Crystal & Symmetry & Functional & Energy of formation [eV per atom] & experiment \\
\hline
Cs4Zn2TeS3 & Cm & r²SCAN+rVV10 & -1.22 & - \\
Ru-Ga compound RuGa$_3$ & P4$_2$/mnm & PBE & -0.37 & - \\
T2-MgAl2C2 & P-3m1 & r2SCAN & -0.20 & - \\
ZrOs$_2$Si$_2$ (zirconium osmium silicide) & Pbcm & r2SCAN & -0.65 & - \\
PtGaI7 & Cm & r²SCAN+D4 & -0.22 & - \\
Ni-Be compound NiBe$_2$ & Fddd & r2SCAN & -0.33 & - \\
Ra$_2$MnPoO$_6$ & Fm$\bar{3}$m & r²SCAN+U & -2.18 & - \\
GdThPd2 & Amm2 & r2SCAN & -0.82 & - \\
Sc$_2$HfO$_5$ (scandium hafnium oxide) & Cmcm & PBE & -3.52 & - \\
BaBe$_2$P$_2$ (barium beryllium phosphide) & I4/mmm & r2SCAN & -0.86 & - \\
GdAlWO$_6$ (gadolinium aluminum tungsten oxide) & P312 & r²SCAN+U & -3.04 & - \\
CsInCrSe3 & Cmcm, orthorhombic & r²SCAN+rVV10 & -0.92 & - \\
Mn$_2$CrVTe$_4$ (manganese chromium vanadium telluride) & C2/c & r2SCAN & -0.50 & - \\
zuktamrurite (FeP$_2$) & - & PBE & -0.57 & formation enthalpy = -46 kcal/mol (298 K) \\
Mn$_2$Cr$_3$O$_{10}$ (manganese chromium oxide) & P4$_2$/mnm & r²SCAN+U & -1.97 & - \\
Na15U2P3 & R-3m & r2SCAN & -0.30 & - \\
GeSi$_2$O$_6$ & Fdd2 & r2SCAN & -2.57 & - \\
CdS (cadmium sulfide) & R3m & PBE & -0.47 & CdS (P63mc): formation enthalpy = -161.9 kJ/mol (single crystal, 298 K) \\
UOI4 & I4/m & r²SCAN+rVV10 & -1.31 & - \\
Li-Y-Cu compound Li$_{15}$Y$_3$Cu$_2$ & P4/mmm & r2SCAN & -0.03 & - \\
CsP$_3$O$_8$ & P1 & r2SCAN & -2.26 & - \\
Ca2ThI6 & P2_1/m, monoclinic & r²SCAN+rVV10 & -1.62 & - \\
CuVO$_3$ (copper vanadium oxide) & C2/c & PBE & -1.67 & - \\
Rb2Sr2Co2O7 & P-31m & r²SCAN+U & -1.82 & - \\